{"formula": "cubic RuAl", "sg": "Pm-3m", "case": "interstitial phosphorus (Pᵢ) diffusion, highest saddle point for 3D diffusion, P coordinated by 2 Al and 4 Ru, host Al displaced from lattice sites", "xc": "DFT-r2SCAN", "vibrational energy ħω of P in the fixed host (lower of two modes across the path) [meV]": 56, "vibrational energy ħω of P in the fixed host (higher of two modes across the path) [meV]": 67}